Calculated properties

| Formula | Symmetry | System | Functional | Remark | Result |
|---|---|---|---|---|---|
| tetragonal HfO₆RuSr₂ | #87 | +2% biaxial strain parallel to (100) | RPBE | - | cell volume per atom 14 Å^3/atom |
| ordered NbW$_{0.5}$Mo$_{0.5}$Se$_4$ | Imm2 | - | SevenNet-0 (machine-learned potential) | doubtful: it includes the strain energy of another functional's geometry | E$_f$ -0.7 eV/atom |
| fluorite-type scandium dihydride | Fm$\bar{3}$m | - | PBEsol | - | mean density of states in a window of roughly ±0.2 eV centred on E$_F$ 0.234 states/eV per atom; ⟨v$_F$⟩ 5.662 10⁵ m/s |
| Au$_3$In$_3$N$_2$Bi$_2$ | P4mm | - | PBE | - | mean density of states in a window of roughly ±0.2 eV centred on E$_F$ 0.463 states/eV per atom |